First-principles data

Formula; Space group; System; Theory; Remark; Result; experimental value
Nb4S6SeTe; P3m1; on the lattice of Mo4S6SeTe; PBE+D3(BJ); -; "mean distance to the closest neighbouring atom 2.485 Å; ⟨dNN⟩ (Nb site, 6-fold coordination) 2.512 Å"; -
K2TaBiO6; P4/mmm, No. 123; -; r²SCAN; -; volume per atom 13.6 Å^3/atom; -
HgZnBiI; P3m1; -; PET-MAD-S 1.6+D3(BJ) (machine-learned potential); -; bulk modulus B 30 GPa; -
hexagonal GeSb4Te7; P-3m1; +2% biaxial strain in the (0001) plane; r²SCAN; -; calculated band gap 0.15 eV; GeSb4Te7 (amorphous): optical gap = 0.5 eV (film, optical transmission)
LiLaVAs2; Pmmm, No. 47; +3.6% biaxial strain in the (100) plane, other dimensions held; PBEsol; -; net magnetization 0.44 μB per atom; -
InBNSb; P3m1; -; vdW-DF-C09; without LO-TO splitting; maximum zone-center phonon frequency (no LO-TO splitting) 842 cm⁻¹; -
CuAu-ordered GaAlN2; -; -; MACE-MPA-0+D3(BJ) (machine-learned potential); -; volume per atom 10.9 Å^3/atom; -
NbSi4C5; I-4m2; -; PET-OMat-S (machine-learned potential); -; softest optical mode frequency at q = 0 (negative if unstable) 121.6 cm⁻¹; -
C5SnN8; I-4, No. 82; -; PET-OMat-S (machine-learned potential); -; "C11 132.1 GPa; C12 120.1 GPa; C13 76.36 GPa; C33 415.4 GPa; C44 65.59 GPa"; -
tungsten(IV) sulfide (WS2); P63/mmc, No. 194; +3% uniaxial strain along [11-20]; PBE; -; calculated band gap 0.88 eV; unstrained WS2 (P63/mmc): band gap = 1.4 eV (bulk, indirect)
Mg3ZnS4; Pm-3m; on the lattice of Mg3ZnSe4; PET-OMat-S (machine-learned potential); -; softest optical mode frequency at q = 0 (negative if unstable) -111.8 cm⁻¹; -
YSc2InN4; P2/m, No. 10; +1.5% biaxial strain in the (001) plane; PBEsol; -; calculated band gap 0.68 eV; -